Compound & Space group & Case & Functional & Remark & Result \\
\hline
CH$_{3}$O adsorbate on Ru/Si-terminated RuSi(110) in the CsCl structure & - & - & rev-vdW-DF2 & - & net Bader charge on the adsorbate -0.81 e; work function change on adsorption (one adsorbate per 0.97 nm²) -0.21 eV; highest harmonic wavenumber of the adsorbate 3019 cm-1 \\
amorphous InGaZnO4 (cooled at 270 K/ps) & - & O atom (bonded to 1 In, 1 Ga and 2 Zn; to 1 In, 1 Ga and 1 Zn without the defect; 3.12 Å from the defect) at an O vacancy holding one H (charge -1; as H on metal; the missing O was bonded to 2 In and 2 Zn; nearest metals Zn at 1.9 Å, In at 2.0 Å, In at 2.5 Å, Zn at 2.8 Å and In at 3.5 Å) & DFT-r2SCAN & not checked against measurements; a learned potential made the glass; metals trap two of the electrons, and in HSE06 such forms are almost never as stable as charge +1; includes a lasting rearrangement of the glass; without the cell's charged background, about 0.2 eV higher per unit of positive charge; with the core hole its sign may differ & initial-state O 1s binding-energy shift (relative to its element's mean in the defect-free film) 0.15 eV; initial-state O 1s binding-energy shift (relative to the same atom without the defect) 0.10 eV \\
cassiterite (tin dioxide) & - & Li substituting for Sn, q = -3, n$_{def}$ = 1 × 10²⁰ cm⁻³, no scattering by free carriers & PBEsol (partly with r²SCAN force constants) + T-matrix and Boltzmann transport & the same calculation in r2SCAN missed its lab check on dopants that give free carriers & mean phonon-defect scattering rate from the mass change alone (1.5 THz) 0.71 ns⁻¹; mean phonon-defect scattering rate from the mass change alone (2 THz) 2.3 ns⁻¹; mean phonon-defect scattering rate from the mass change alone (3 THz) 13 ns⁻¹; mean phonon-defect scattering rate from the mass change alone (4 THz) 38 ns⁻¹; mean phonon-defect scattering rate from the mass change alone (6 THz) 54 ns⁻¹; mean phonon-defect scattering rate from the mass change alone (8 THz) 58 ns⁻¹ \\
β-Si$_{3}$N$_{4}$(0001) covered with NH$_{2}$ (6.0 nm⁻²) and NH (6.0 nm⁻²) & - & band of the N-H stretch of hydrogen-bonded NH2 bonded to Hf and Si (one mode per cell) at the reacting site after the step N-H* + Hf(OMe)4 → N-Hf(OMe)3* + MeOH, cell area 1.5 nm² & r²SCAN+rVV10 & such values missed their lab check in r2SCAN+rVV10; the product may have lower forms; rough for a hydrogen-bonded group & anharmonic wavenumber (Morse estimate) 3161 cm-1 \\
H-covered AlN(0001) & - & neutral In atom on Al's site, H on three top atoms in four, 1.00 nm² cell & r²SCAN+rVV10 & includes a rearrangement of the surface & change in the cell's outward dipole (with In in the top atomic layer (a covered site), from the slab with In in the fifth atomic layer) 0.16 e Å; change in the cell's outward dipole (with In in the top atomic layer (a threefold site), from the slab with In in the fifth atomic layer) 0.18 e Å; change in the cell's outward dipole (with In in the third atomic layer, from the slab with In in the fifth atomic layer) 0.13 e Å \\
non-crystalline HfO$_{2}$ with an areal fluorine density of 6.7 atoms nm⁻² & - & reaction aniline → NHPh* + H* (by N-H scission), 1.19 nm² supercell & r²SCAN+rVV10 & not checked against measurements; one patch of a glass that a learned potential made; the slab has a lower form & reaction energy (from the separated reactants to the adsorbed products) -0.48 eV \\
alpha-quartz SiO2 & P3221 & C on Si's site next to Mg on Si's site, charge -2, atom: C with 4 O at 1.28 to 1.46 Å, part of the defect & HSE06 ΔSCF on r²SCAN geometries & such values missed their lab check & core-level C 1s binding-energy shift (relative to C on Si's site at charge 0) -2.86 eV \\
sigma-3 [1$\bar{1}$0] tilt boundary joining the (22$\bar{1}$) plane of one bcc W grain to the (001) plane of the other & - & - & DFT-r2SCAN & - & shortest W-W distance 2.54 Å \\
amorphous In-Ga-Zn oxide (In:Ga:Zn = 2:1:1) & - & O atom (bonded to 2 In and 1 Zn; 3.70 Å from the defect) at an O vacancy holding two H (charge +2; as one H on metal and a hydroxyl; the missing O was bonded to 3 In and 1 Zn; nearest metals Zn at 1.8 Å, In at 2.1 Å, In at 2.4 Å, In at 2.4 Å and Ga at 3.8 Å) & DFT-r2SCAN & such values missed their lab check; a learned potential made the glass & quadrupole coupling C_Q of ¹⁷O 2.76 MHz; field-gradient asymmetry η 0.54 \\
InPt$_{2}$Sr$_{2}$ & No. 15 & structure optimized with r2SCAN, axes chosen so that a > c > b & r²SCAN+SOC + Boltzmann transport with a constant mean free path & the same calculation in r2SCAN missed its lab check; a component's sign depends on the scattering that is assumed & ordinary weak-field Hall coefficient at 295 K (negative if electron-like) (averaged over directions) -5.65 ×10⁻¹⁰ m³/C \\
MnP-type RhSb & - & after r2SCAN structural relaxation, unit cell with b < a < c & r²SCAN + Boltzmann transport with a constant mean free path & this method missed its lab check; the mean Hall coefficient's sign depends on the scattering that is assumed; the bands' parts of the mean Hall coefficient nearly cancel, so unequal scattering could change even its sign & ordinary weak-field Hall coefficient at 295 K (negative if electron-like) (field along a) 0.876 ×10⁻¹⁰ m³/C; ordinary weak-field Hall coefficient at 295 K (negative if electron-like) (field along b) -4.36 ×10⁻¹⁰ m³/C; ordinary weak-field Hall coefficient at 295 K (negative if electron-like) (field along c) 0.293 ×10⁻¹⁰ m³/C; ordinary weak-field Hall coefficient at 295 K (negative if electron-like) (averaged over directions) -1.06 ×10⁻¹⁰ m³/C \\
RuCl4/CH3CH(CH3)OH thermal ALD process for Ru on Ru(0001) & - & doses: 10 Pa for 2 s then 100 Pa for 10 s, with 5 s purges & a mean-field microkinetic model on optB88-vdW//rev-vdW-DF2 (worse than guessing on published processes) & this model missed its lab check; unlimited, CVD-like growth from an endless supply of gas & net Ru growth per cycle (300 °C) 1.9 atoms/nm²; net Ru growth per cycle (400 °C) 22 atoms/nm² \\
the gas-phase reaction HfF4(NHMe2) → HfF4 + HNMe2 & - & - & CCSD(T)//PBE0-D3(BJ) & not checked against measurements & bond dissociation enthalpy at 298 K 119.1 kJ/mol \\
third transition state in the aqueous cleavage of the In-O bond of In(OH)2(H2O)-OZn(OH)(H2O)2 (a cluster model of an oxide of In, Ga, Zn or Sn, such as IGZO or ITO) by HF2⁻ & - & 3 further explicit waters, etchant at 1 mol/L, a path on which the metal first binds the new group; at this point: 2 H transfers & ωB97M-V/SMD//B3LYP-D4 & - & In-O Wiberg bond order (bond to the leaving group) 0.27; intrinsic atomic orbital charge on the central In 1.57 e; intrinsic atomic orbital charge on the leaving O -0.91 e \\
gas-phase reaction Si(OCH3)3(CH2CH2CH3) + SiH(OSiH3)3 → SiH(OCH3)2(CH2CH2CH3) + Si(OCH3)(OSiH3)3 & - & second reactant: a molecular model of a hydride; surface modeled: silica & ωB97X-D3(BJ) & - & Si-O distance (reacting bond in the first reactant) 1.64 Å; Si-O Mayer bond order (reacting bond in the first reactant) 1.21; Hirshfeld charge on the Si in the first reactant 0.51 e; Si-H distance (reacting bond in the second reactant) 1.47 Å; Si-H Mayer bond order (reacting bond in the second reactant) 0.97; Hirshfeld charge on the Si at the reaction site in the second reactant 0.56 e \\
magnesium aluminate spinel & - & Li substituting for Mg & r²SCAN with HSE06 band edges + a polaron self-interaction correction & this method missed its lab check on levels & zero phonon line (electron capture at charge 0) 5.32 eV; relaxation energy (electron capture at charge 0) 1.48 eV; mean phonon energy (electron capture at charge 0) 77 meV; lower bound on the Huang Rhys factor (electron capture at charge 0) 19.3; classical barrier to nonradiative capture (electron capture at charge 0) 2.48 eV; emission width at 300 K (electron capture at charge 0) 0.84 eV \\
substitutional Si on the Ir site at the Σ3 (111)[1$\bar{1}$0] symmetric tilt grain boundary of CsCl-type IrAl & - & lowest-energy site, one solute atom per 0.62 nm² & DFT-r2SCAN & - & shortest Si-Ir distance from the solute 2.33 Å; shortest Si-Al distance from the solute 2.59 Å; Bader charge of the Si solute -0.10 e; Voronoi volume of the Si solute 15.0 Å³ \\
oxygen interstitial (O_i) in amorphous In-Zn oxide with In:Zn = 5:1 & - & at a site where it rests at charge 0 as a peroxide ion, with O bonded to Zn at 1.98 Å, Zn at 2.05 Å, In at 2.22 Å, and O bonded to Zn at 2.01 Å, In at 2.42 Å, In at 2.44 Å, Fermi level at the conduction band minimum, against ½O2 & DFT-HSE06 & a learned potential made the glass; not checked against measurements, and a related check on crystals missed; a single hole may be bound too weakly; one site in one model & formation energy (charge -1) 0.77 eV \\
gaseous W(O)Me & - & name: methyloxotungsten & binary-encounter-Bethe (BEB) theory on Hartree-Fock orbitals with an ωB97M-V threshold & not checked against measurements; Hartree-Fock's electronic state may differ from DFT's & total electron-impact ionization cross section at 70 eV 9.16 Å²; total electron-impact ionization cross section at 100 eV 8.98 Å²; total electron-impact ionization cross section at 200 eV 7.26 Å²; total electron-impact ionization cross section at 500 eV 4.34 Å²; total electron-impact ionization cross section at 1000 eV 2.65 Å² \\
Ir(111) with adsorbed TiCl$_{4}$ and no other surface species or termination layer & - & 0.98 intact molecules per nm² & rev-vdW-DF2 & - & shortest bond from adsorbate Ti to surface Ir 2.39 Å \\
B1 magnesium oxide & - & Sb substituting for Mg & DFT-HSE06 & a charge may not be stable; the host's gap may be too narrow & transition level above valence band (+1/0) 5.92 eV; transition level below conduction band (+1/0) 0.62 eV; transition level above valence band (0/-1) 5.96 eV; transition level below conduction band (0/-1) 0.58 eV \\
CuAl$_{2}$ (copper dialuminide) & No. 140 & free-standing (100) nanofilm (thickness 1.7 nm), atomic layers: 17, termination: Al on both faces, as-cut spacing to next Al layer: 1.09 Å, temperature: 300 K, transport direction: [001] & PBEsol on rescaled r²SCAN geometries & not checked against measurements & ballistic conductance per width 20.2 G₀/nm; ballistic conductance per cross-sectional area 0.919 ×10¹⁵ S/m²; ratio to the bulk's ballistic conductance per area 0.804; ratio to the bulk's conductivity (at the same constant relaxation time) 0.663 \\
the reaction SiH3F* → SiH3* + F* on Ni-terminated δ-Ni2Si(100) (axes b < a < c) & - & - & rev-vdW-DF2 & this method missed its lab check; it probably has a faster way to split; only an estimate, as no saddle converged & activation barrier from the adsorbed reactant 0.83 eV; energy of the transition state relative to the gas-phase reactant -0.97 eV \\
gaseous PdF3 & - & name: palladium trifluoride & ωB97M-V//ωB97X-D3(BJ) & - & ground-state spin multiplicity 2 \\
first transition state in the aqueous cleavage of the Si-O bond of Si(OH)3-OTi(OH)3 (a cluster model of a silicate of Ti) by HF & - & 3 further explicit waters, etchant at 1 mol/L, associative path; at this point: Si-F forms & ωB97M-V/SMD//B3LYP-D4 & - & Si-O Wiberg bond order (bond to the leaving group) 0.69; intrinsic atomic orbital charge on the central Si 1.90 e; intrinsic atomic orbital charge on the leaving O -0.86 e; Si-F Wiberg bond order (forming bond) 0.25 \\
polar o-HfO$_{2}$ with 3.12% of the cations replaced by Co and 1.56% of the O sites left vacant as compensation & - & zero pressure, single Hf$_{31}$CoO$_{63}$ SQS realization, uniform (no nucleation or domain walls) switching via Pbcm with through-plane O displacement past the cations & r²SCAN+rVV10 & not checked against measurements & switching barrier 159.0 meV per formula unit; energy of the reversed state relative to the start, with the dopants left in place 0.0 meV per formula unit; spontaneous polarization (half the charge switched along c) 66.8 μC/cm² \\
Pt(CH$_{2}$)(ads) → Pt(ads) + CH$_{2}$(ads) on PtSi(011) (Si termination, axis order b < a < c) & - & - & rev-vdW-DF2 & the saddle has no imaginary mode on a rigid slab & Pt-C distance in the transition state (breaking bond) 2.49 Å; net Bader charge on the adsorbate in the transition state -1.32 e; zero-point correction to the forward barrier -0.01 eV \\
splitting of adsorbed SiH$_{2}$F into adsorbed SiHF and one hydrogen adatom on the silicon-terminated (10$\bar{1}$1) plane of hexagonal MoSi$_{2}$ & - & - & harmonic transition-state theory on r²SCAN+rVV10//rev-vdW-DF2 & the same calculation in rev-vdW-DF2 missed its lab check on barriers & log10 of the backward rate constant in s⁻¹ (300 °C, per site at unit coverages) 7.1 \\
gaseous Sn(NMe2) & - & name: (dimethylamido)tin & CCSD(T)//ωB97X-D3(BJ) & not checked against measurements & vertical ionization energy 6.33 eV; adiabatic ionization energy 6.31 eV; vertical electron affinity 0.47 eV; adiabatic electron affinity 0.67 eV; anion vertical detachment energy 0.86 eV \\
the gas-phase reaction Ru(cyclo[CHCHCHCHN])(EtCp) + Si(NH2)4 → Ru(NHSi(NH2)3)(EtCp) + cyclo[CHCHCHCHNH] & - & second reactant: a molecular model of an amino group; surface modeled: silicon nitride & transition-state theory with Eckart tunneling on ωB97M-V//ωB97X-D3(BJ) & not checked against measurements; another of the model's groups binds in the highest saddle, which may lie too low & log10 of the reaction probability per collision (100 °C, high-pressure limit) -19.4; log10 of the reaction probability per collision (200 °C, high-pressure limit) -16.6; log10 of the reaction probability per collision (300 °C, high-pressure limit) -14.8; log10 of the reaction probability per collision (400 °C, high-pressure limit) -13.5 \\
indium zinc oxide (amorphous, 1 In per 1 Zn) & - & Zn atom (bonded to 4 O; 2.91 Å from the defect) at interstitial H (charge -1; as a hydroxyl; nearest metals In at 2.6 Å, In at 2.7 Å, In at 2.7 Å, Zn at 2.9 Å and Zn at 3.1 Å) & HSE06 on r²SCAN geometries & such values missed their lab check; a learned potential made the glass; metals trap two of the electrons, and in HSE06 such forms are almost never as stable as charge +1; includes a lasting rearrangement of the glass & quadrupole coupling C_Q of ⁶⁷Zn 13.0 MHz \\
gaseous CoH(CO)4 & - & name: tetracarbonylhydridocobalt & ωB97X-D3(BJ) & - & Co-H distance 1.470 Å; shortest Co-C distance (center to ligand) 1.797 Å; longest Co-C distance (center to ligand) 1.809 Å; smallest C-Co-C angle 99 degrees; largest C-Co-C angle 118 degrees; smallest C-Co-H angle 81 degrees \\